Simulation summary

## Ni2Co3Ru5 in No. 38, Amm2 chemical order, 60% hetero-pairs
PBEsol results
remark: doubtful: the average over energy may be far from the value at the Fermi level itself, and can even change the other way
near-Fermi-level density of states (DOS, window half-width ≈ 0.2 eV): 1.360 states/eV per atom

## Fe2Co2Al3Si in No. 123, +2% [001] uniaxial strain
PBEsol results
remark: doubtful
near-Fermi-level density of states (DOS, window half-width ≈ 0.2 eV): 0.821 states/eV per atom

## Mg2Hf2Sc in I4/mmm
AM05 results
near-Fermi-level density of states (DOS, window half-width ≈ 0.2 eV): 0.925 states/eV per atom

## HfTiSiGe in No. 11
revTPSS results
near-Fermi-level density of states (DOS, window half-width ≈ 0.2 eV): 0.385 states/eV per atom